{"compound": "the reaction CH3CH2OH* → CH3CHOH* + H* on Mo(110) precovered with 3.6 PF3 per nm²", "system": "1.12 nm² cell", "method": "harmonic transition-state theory on RPBE//rev-vdW-DF2", "log10 of the forward rate coefficient in s⁻¹ at 200 °C": 3.3, "log10 of the forward rate coefficient in s⁻¹ at 300 °C": 4.9, "log10 of the forward rate coefficient in s⁻¹ at 400 °C": 6.1, "log10 of the reverse rate constant in s⁻¹ at 300 °C, per site at unit coverages": 6.7}
{"compound": "CHCHCH* → C2H2* + CH* on Rh(100)", "method": "harmonic transition-state theory on RPBE//rev-vdW-DF2", "log10 of the forward rate coefficient in s⁻¹ at 200 °C": 3.7, "log10 of the forward rate coefficient in s⁻¹ at 300 °C": 5.4, "log10 of the forward rate coefficient in s⁻¹ at 400 °C": 6.6, "log10 of the reverse rate constant in s⁻¹ at 300 °C, per site at unit coverages": -1.1}